{"formula": "Al2SiO5 (amorphous)", "case": "reaction Al-O + H2 → Al-H + H-O of one molecule with one Al-O bond, one representative bond of length 1.87 Å between the attacked Al (bound to 5 O) and the departing O (bound to 4 Al, at 84°, 123° and 138° to the bond)", "xc": "r2SCAN on r2SCAN+rVV10 geometries", "remark": "not checked against measurements; a learned potential made the glass; the search is unsure in glasses with a metal", "energy of the molecular precursor state relative to the gas-phase molecule plus the empty glass [eV]": 0.35}
{"formula": "amorphous SiBCN with 8% H (modelled as Si28B24N54C8H10)", "case": "reaction B-N + CH3OH → B-OCH3 + H-N of one molecule with one B-N bond, at one 1.43 Å bond picked as typical, with the attacked B bonded to 2 N and 1 C, and the leaving N to 2 B and 1 Si at angles of 107° and 120° to the bond", "xc": "rev-vdW-DF2 on r2SCAN+rVV10 geometries", "remark": "not checked against measurements; the glass is a bond-switching model; this glass's gap and easiest reactions may be those of defects", "energy of the molecular precursor state relative to the gas-phase molecule plus the empty glass [eV]": -0.94}